Calculated properties

Cd₂Pt₂O₇ (Fd3̄m, #227), compare: mixture / LDA against the same mixture / formation energy with respect to competing phases (LDA): -49 meV atom⁻¹
KO3 (I4/mcm), compare: mixture / LDA against the same mixture / formation energy with respect to competing phases (LDA): 29 meV atom⁻¹
Ba₂Cu₃O₄Br₂ (I4/mmm, #139), compare: mixture / LDA against the same mixture / formation energy with respect to competing phases (LDA): 13 meV atom⁻¹
Na₃ThCl₇ (P6₃mc, #186), compare: mixture / LDA against the same mixture / formation energy with respect to competing phases (LDA): 42 meV atom⁻¹
LiH₆AsO₆ (R3, #146), compare: mixture / LDA against the same mixture / formation energy with respect to competing phases (LDA): 29 meV atom⁻¹
NiBi₃ (Pnma, #62), compare: mixture / LDA against the same mixture / formation energy with respect to competing phases (LDA): -17 meV atom⁻¹
NdCuO₂ (R3̄m, #166), compare: mixture / LDA against the same mixture / formation energy with respect to competing phases (LDA): 75 meV atom⁻¹
BaCo₁₂B₆ (R3̄m, #166), compare: mixture / LDA against the same mixture / formation energy with respect to competing phases (LDA): -159 meV atom⁻¹
Cs₃Zr₂Cl₉ (R3̄c, #167), compare: mixture / LDA against the same mixture / formation energy with respect to competing phases (LDA): 7 meV atom⁻¹
MgCoIO₆ (P312, #149), compare: mixture / LDA against the same mixture / formation energy with respect to competing phases (LDA): -50 meV atom⁻¹
Y₃Fe₂Al₃O₁₂ garnet, compare: mixture / LDA against the same mixture / formation energy with respect to competing phases (LDA): 67 meV atom⁻¹
Sr(OH)F·H₂O (Pmc2₁, #26), compare: mixture / LDA against the same mixture / formation energy with respect to competing phases (LDA): 21 meV atom⁻¹
CaPt(CN)2 (Amm2), compare: mixture / LDA against the same mixture / formation energy with respect to competing phases (LDA): 351 meV atom⁻¹
LaIr3B2 (P6/mmm), compare: mixture / LDA against the same mixture / formation energy with respect to competing phases (LDA): 13 meV atom⁻¹
Tm₂In (P6₃/mmc, #194), compare: mixture / LDA against the same mixture / formation energy with respect to competing phases (LDA): -24 meV atom⁻¹
scheelite-type sodium periodate, compare: mixture / LDA against the same mixture / formation energy with respect to competing phases (LDA): 139 meV atom⁻¹